MgZnO2 in Pmc21 by PBE -> low-frequency dielectric constant 7.7
C4Cr3Ta3 in P-3m1, under 5 GPa by r2SCAN+rVV10 -> DOS within ~0.2 eV of EF 0.394 states/eV per atom, spin polarization near EF 16.90 %, maximum local spin moment 2.151 Bohr magnetons
AlCo2Mo in Fm-3m by EAM (force field) -> B0 137 GPa
KBiHf2O6 in Fm-3m by MACE-MPA-0 (machine-learned potential) -> formation enthalpy -2.71 eV per atom